Computed values

According to r2SCAN+U+rVV10, the (111) surface plane of popovite (Cu5O2(AsO4)2) has an E_surf of 0.79 J m⁻².
At the r²SCAN level, a (10-13)-oriented SrHf2N3 surface (P-3m1) shows a WF of 2.59 eV.
At the r²SCAN level, a (10-12)-oriented Y2ZrN3 surface (P-3m1) shows a WF of 1.74 eV.
At the r2SCANh level, LaGaTe2 (Cmcm) shows a total magnetic moment per atom of 0.00 μB per atom.
According to HSE06, SrCrO4 (P2_1/c) has a calculated minimum direct energy gap of 4.31 eV.
According to PET-MAD, Zr2Zn2In (Cmmm) (temperature: 1200) has a CTE anisotropy Δα (max − min over a, b and c) between 300 K and 1200 K, from MD using a universal MLIP of 7.5 ×10⁻⁶ K⁻¹.
At the r²SCAN level, Pt31IrS32 (Immm) shows a D_calc of 10.11 g/cm3, a formation energy ΔE_cp relative to the most competing phases of 14 meV per atom, an atomisation energy per atom of 4.87 eV/atom and a density of states at the Fermi level of 0.00 per eV per atom.
According to r²SCAN, V4Ga2CN (P-3m1) has a shear modulus of 125 GPa and an elastic modulus of 309 GPa.